Calculations on chalcopyrite AgAlSe2 (wavelength: 355, thickness: 2000, diameter: 80, bias: 5, gap: HSE06, bands: semilocal) with HSE06, with r2SCAN's spin-orbit correction yield a calculated absorber energy bandgap (Eg) in the photodiode of 2.27 eV.

With HSE06, with r2SCAN's spin-orbit correction, we obtain for YBi2O3Cl3 (space group P4/nmm, tetragonal) (wavelength: 248, thickness: 2000, diameter: 80, bias: 5, gap: HSE06, bands: semilocal) a calculated absorber energy bandgap (Eg) in the photodiode of 3.39 eV.

Calculations on RbZnInAs2 (space group Pnma, orthorhombic) (wavelength: 940, thickness: 600, diameter: 5, bias: 1.2, gap: HSE06, bands: hse06) with HSE06, with r2SCAN's spin-orbit correction yield a calculated absorber energy bandgap (Eg) in the photodiode of 0.78 eV.

With HSE06, with r2SCAN's spin-orbit correction and a shift set by hand, we obtain for Sr2Ga2O5 (space group Ima2, orthorhombic) (wavelength: 248, thickness: 2000, diameter: 80, bias: 5, gap: HSE06, bands: semilocal, shift: 0.57) (remark: with an input set by hand) a calculated absorber energy bandgap (Eg) in the photodiode of 4.03 eV.

With HSE06, with r2SCAN's spin-orbit correction, we obtain for Y2CS (space group R-3m, rhombohedral) (wavelength: 850, thickness: 600, diameter: 5, bias: 1.2, gap: HSE06, bands: hse06) a calculated absorber energy bandgap (Eg) in the photodiode of 0.43 eV.

Calculations on MgAl2S4 (space group Fd-3m) (wavelength: 248, thickness: 2000, diameter: 50, bias: 3, gap: HSE06, bands: semilocal) with HSE06, without spin-orbit coupling yield a calculated absorber energy bandgap (Eg) in the photodiode of 3.50 eV.

With HSE06, with r2SCAN's spin-orbit correction, we obtain for rutile HfO2 (space group P42/mnm, tetragonal) (wavelength: 213, thickness: 1200, diameter: 40, bias: 3, gap: HSE06, bands: semilocal) a calculated absorber energy bandgap (Eg) in the photodiode of 5.62 eV.

Calculations on rhombohedral GeSe (space group R3m, rhombohedral) (wavelength: 670, thickness: 2500, diameter: 30, bias: 5, gap: HSE06, bands: semilocal) with HSE06, with r2SCAN's spin-orbit correction yield a calculated absorber energy bandgap (Eg) in the photodiode of 0.60 eV.

Calculations on LuYGaSbO7 (space group C2/c) with HSE06, with r2SCAN's spin-orbit correction yield a calculated absorber energy bandgap (Eg) in the photodiode of 4.81 eV.

Calculations on CaO (space group P63/mmc, hexagonal) (wavelength: 193, thickness: 2000, diameter: 50, bias: 3, gap: HSE06, bands: semilocal) with HSE06, without spin-orbit coupling yield a calculated absorber energy bandgap (Eg) in the photodiode of 4.57 eV.

With HSE06, with r2SCAN's spin-orbit correction, we obtain for HgGeSe3 (space group C2221, orthorhombic) (wavelength: 470, thickness: 500, diameter: 20, bias: 1.2, gap: HSE06, bands: semilocal) a calculated absorber energy bandgap (Eg) in the photodiode of 1.61 eV.

With HSE06, with r2SCAN's spin-orbit correction, we obtain for ilmenite-type TlSbO3 (wavelength: 355, thickness: 2000, diameter: 80, bias: 5, gap: HSE06, bands: semilocal) a calculated absorber energy bandgap (Eg) in the photodiode of 3.27 eV.

Calculations on CuBS2 (space group Pca21, orthorhombic) (wavelength: 343, thickness: 2000, diameter: 80, bias: 5, gap: HSE06, bands: semilocal) with HSE06, without spin-orbit coupling yield a calculated absorber energy bandgap (Eg) in the photodiode of 3.10 eV.

Calculations on Ca4MgS5 (space group I4/m) (wavelength: 248, thickness: 2000, diameter: 50, bias: 3, gap: HSE06, bands: semilocal) with HSE06, without spin-orbit coupling yield a calculated absorber energy bandgap (Eg) in the photodiode of 3.56 eV.

With HSE06, with r2SCAN's spin-orbit correction, we obtain for Sn2TeI2 (space group R-3m) (wavelength: 630, thickness: 500, diameter: 5, bias: 0, gap: HSE06, bands: semilocal) a calculated absorber energy bandgap (Eg) in the photodiode of 1.05 eV.

Calculations on wurtzite BeTe (wavelength: 355, thickness: 2000, diameter: 50, bias: 3, gap: HSE06, bands: semilocal) with HSE06, with r2SCAN's spin-orbit correction yield a calculated absorber energy bandgap (Eg) in the photodiode of 2.44 eV.

Calculations on BaCd4Se2S3 (space group P-4m2, tetragonal) (wavelength: 355, thickness: 2000, diameter: 80, bias: 5, gap: HSE06, bands: semilocal) with HSE06, with r2SCAN's spin-orbit correction yield a calculated absorber energy bandgap (Eg) in the photodiode of 2.10 eV.

With HSE06, with r2SCAN's spin-orbit correction, we obtain for ThSn2O6 (space group C2/m) (wavelength: 248, thickness: 2000, diameter: 80, bias: 5, gap: HSE06, bands: semilocal) a calculated absorber energy bandgap (Eg) in the photodiode of 4.47 eV.

Calculations on ZrTaN3 (space group R-3, rhombohedral) (wavelength: 355, thickness: 2000, diameter: 80, bias: 5, gap: HSE06, bands: semilocal) with HSE06, with r2SCAN's spin-orbit correction yield a calculated absorber energy bandgap (Eg) in the photodiode of 2.65 eV.

With HSE06, with r2SCAN's spin-orbit correction, we obtain for Ca2ScIn2GaO8 (space group C2/m, monoclinic) a calculated absorber energy bandgap (Eg) in the photodiode of 3.94 eV.

With HSE06, with r2SCAN's spin-orbit correction and a shift set by hand, we obtain for ordered Hg0.8Zn0.2Br2 (space group R-3m, rhombohedral) (wavelength: 355, thickness: 2000, diameter: 50, bias: 3, gap: HSE06, bands: semilocal, shift: 0.22) (remark: with an input set by hand) a calculated absorber energy bandgap (Eg) in the photodiode of 2.85 eV.

Calculations on cubic K2Sn2O3 (wavelength: 580, thickness: 600, diameter: 10, bias: 0.5, gap: G0W0, bands: semilocal) with G0W0@r2SCAN, with r2SCAN's spin-orbit correction yield a calculated absorber energy bandgap (Eg) in the photodiode of 2.37 eV.

With HSE06, with r2SCAN's spin-orbit correction, we obtain for RuTeSe (space group Pmn21) (wavelength: 670, thickness: 2500, diameter: 30, bias: 5, gap: HSE06, bands: semilocal) a calculated absorber energy bandgap (Eg) in the photodiode of 1.28 eV.

With HSE06, with r2SCAN's spin-orbit correction, we obtain for wurtzite GaAs (space group P63mc) (wavelength: 850, thickness: 600, diameter: 5, bias: 1.2, gap: HSE06, bands: hse06) a calculated absorber energy bandgap (Eg) in the photodiode of 1.24 eV.